Simulation summary

When YRu2Ga2C (P4/mmm) is calculated with DFT-HSE06, the energy of formation is -0.54 eV per atom.